First-principles data

## InGaZnO4 (amorphous), In atom (with a share of the trapped electrons; neighbours O at 2.21, 2.25, 2.26 and 2.28 Å; nearest metal In at 2.83 Å; 1.59 Å from the defect) at an O vacancy with one H 3.5 Å away (charge -1; as H on metal; the missing O was bonded to 3 In and 1 Ga; the metals nearest to the vacant site are In at 1.6 Å, In at 1.8 Å, In at 2.2 Å, Zn at 3.5 Å and Ga at 3.6 Å)
r²SCAN results
remark: a learned potential made the glass; metals trap two of the electrons, and in HSE06 such forms are almost never as stable as charge +1
gain of s electrons in the atom's sphere (relative to the same atom without the defect): 0.20

## Ga2O3 (amorphous), Ga atom (with a share of the trapped electrons; neighbours O at 1.88, 1.97, 1.97 and 2.19 Å; nearest metal Ga at 2.41 Å; 3.28 Å from the defect) at interstitial H (charge -1; as a hydroxyl; nearest metals Ga at 2.4 Å, Ga at 2.5 Å, Ga at 2.7 Å, Ga at 3.3 Å and Ga at 3.3 Å)
r²SCAN results
remark: a learned potential made the glass; metals trap two of the electrons; includes a lasting rearrangement of the glass
gain of s electrons in the atom's sphere (relative to the same atom without the defect): 0.13

## amorphous mixed oxide of indium, gallium and zinc in the atomic proportions 4:2:3, Zn atom (with a share of the trapped electrons; neighbours O at 1.94 and 2.05 Å; H at 1.69 Å; nearest metal Ga at 2.46 Å; 1.45 Å from the defect) at an O vacancy with one H 2.2 Å away (charge -1; as H on metal; the missing O was bonded to 1 In, 1 Ga and 2 Zn; the metals nearest to the vacant site are Zn at 1.4 Å, Ga at 1.5 Å, Zn at 2.0 Å, In at 2.4 Å and Zn at 3.4 Å)
r²SCAN results
remark: a learned potential made the glass; it may ionize in a larger cell; metals trap two of the electrons, and in HSE06 such forms are almost never as stable as charge +1
gain of s electrons in the atom's sphere (relative to the same atom without the defect): 0.06

## amorphous GaZnO_x (Ga/Zn = 1/2), Zn atom (with a share of the trapped electrons; neighbours O at 2.01, 2.04 and 2.08 Å; nearest metal Zn at 2.50 Å; 1.87 Å from the defect) at an O vacancy with one H 3.9 Å away (charge -1; as H on metal; the missing O was bonded to 4 Zn; the metals nearest to the vacant site are Zn at 1.6 Å, Zn at 1.8 Å, Zn at 1.9 Å, Zn at 2.1 Å and Zn at 2.9 Å)
r²SCAN results
remark: a learned potential made the glass; it may ionize in a larger cell; metals trap two of the electrons, and in HSE06 such forms are almost never as stable as charge +1
gain of s electrons in the atom's sphere (relative to the same atom without the defect): 0.08

## amorphous mixed oxide of indium, gallium and zinc in the atomic proportions 3:2:1, In atom (with a share of the trapped electrons; neighbours O at 2.15, 2.23, 2.23 and 2.33 Å; nearest metal Zn at 2.97 Å; 1.74 Å from the defect) at an O vacancy (charge 0; the missing O was bonded to 1 In, 1 Ga and 2 Zn; nearest metals In at 1.7 Å, Zn at 1.9 Å, Zn at 2.2 Å, Ga at 2.6 Å and In at 3.6 Å)
r²SCAN results
remark: a learned potential made the glass; includes a lasting rearrangement of the glass
gain of s electrons in the atom's sphere (relative to the same atom without the defect): 0.16

## amorphous In-Ga oxide (In:Ga = 1:2), In atom (with a share of the trapped electrons; neighbours O at 2.12, 2.21, 2.23, 2.34 and 2.41 Å; nearest metal In at 2.78 Å; 2.61 Å from the defect) at interstitial H (charge -1; as a hydroxyl; nearest metals Ga at 2.4 Å, Ga at 2.6 Å, In at 2.6 Å, Ga at 2.7 Å and In at 3.0 Å)
r²SCAN results
remark: a learned potential made the glass; metals trap two of the electrons, and in HSE06 such forms are almost never as stable as charge +1
gain of s electrons in the atom's sphere (relative to the same atom without the defect): 0.07

## amorphous GaZnO_x (Ga/Zn = 1/1), Ga atom (with a share of the trapped electrons; neighbours O at 1.87, 1.89 and 2.10 Å; nearest metal Ga at 2.55 Å; 1.47 Å from the defect) at an O vacancy (charge 0; the missing O was bonded to 2 Ga and 1 Zn; nearest metals Ga at 1.5 Å, Ga at 1.7 Å, Ga at 3.5 Å, Ga at 3.6 Å and Zn at 3.6 Å)
r²SCAN results
remark: a learned potential made the glass; includes a lasting rearrangement of the glass
gain of s electrons in the atom's sphere (relative to the same atom without the defect): 0.11

## amorphous In-Ga oxide (In:Ga = 1:1), Ga atom (with a share of the trapped electrons; neighbours O at 1.82, 1.99, 2.01 and 2.09 Å; nearest metal Ga at 2.40 Å; 2.59 Å from the defect) at interstitial H (charge -1; as a hydroxyl; nearest metals Ga at 2.6 Å, In at 2.6 Å, In at 2.6 Å, Ga at 3.1 Å and In at 3.2 Å)
r²SCAN results
remark: a learned potential made the glass; it may ionize in a larger cell; metals trap two of the electrons, and in HSE06 such forms are almost never as stable as charge +1; includes a lasting rearrangement of the glass
gain of s electrons in the atom's sphere (relative to the same atom without the defect): 0.05

## amorphous mixed oxide of indium, gallium and zinc in the atomic proportions 5:1:6, In atom (with a share of the trapped electrons; neighbours O at 2.15, 2.18, 2.20, 2.27 and 2.31 Å; nearest metal Zn at 2.62 Å; 2.53 Å from the defect) at interstitial H (charge -1; as a hydroxyl; nearest metals Ga at 2.4 Å, In at 2.5 Å, Ga at 2.5 Å, Zn at 2.6 Å and Zn at 2.6 Å)
r²SCAN results
remark: a learned potential made the glass; it may ionize in a larger cell; metals trap two of the electrons, and in HSE06 such forms are almost never as stable as charge +1; includes a lasting rearrangement of the glass
gain of s electrons in the atom's sphere (relative to the same atom without the defect): 0.08

## amorphous mixed oxide of indium, gallium and zinc in the atomic proportions 10:1:1, In atom (with a share of the trapped electrons; neighbours O at 2.11, 2.15, 2.15 and 2.17 Å; nearest metal In at 2.99 Å; 1.99 Å from the defect) at an O vacancy holding one H (charge -1; as H on metal; the missing O was bonded to 4 In; nearest metals In at 2.0 Å, In at 2.0 Å, In at 2.5 Å, In at 2.5 Å and Zn at 3.4 Å)
r²SCAN results
remark: a learned potential made the glass; it may ionize in a larger cell; metals trap two of the electrons, and in HSE06 such forms are almost never as stable as charge +1
gain of s electrons in the atom's sphere (relative to the same atom without the defect): 0.07

## amorphous Ga-Zn oxide (Ga:Zn = 1:5), Zn atom (with a share of the trapped electrons; neighbours O at 1.92, 1.94 and 2.01 Å; nearest metal Zn at 2.47 Å; 4.43 Å from the defect) at interstitial H (charge -1; as a hydroxyl; nearest metals Ga at 2.2 Å, Ga at 2.5 Å, Zn at 2.6 Å, Zn at 2.6 Å and Zn at 2.9 Å)
r²SCAN results
remark: a learned potential made the glass; it may ionize in a larger cell; metals trap two of the electrons, and in HSE06 such forms are almost never as stable as charge +1
gain of s electrons in the atom's sphere (relative to the same atom without the defect): 0.06

## amorphous InGaO_x (In/Ga = 1/5), Ga atom (with a share of the trapped electrons; neighbours O at 1.95, 1.97 and 2.00 Å; H at 1.77 Å; nearest metal Ga at 2.52 Å; 1.34 Å from the defect) at an O vacancy holding one H (charge -1; as H on metal; the missing O was bonded to 1 In and 2 Ga; nearest metals Ga at 1.3 Å, Ga at 2.0 Å, In at 2.2 Å, Ga at 3.5 Å and Ga at 3.6 Å)
r²SCAN results
remark: a learned potential made the glass; metals trap two of the electrons, and in HSE06 such forms are almost never as stable as charge +1
gain of s electrons in the atom's sphere (relative to the same atom without the defect): 0.06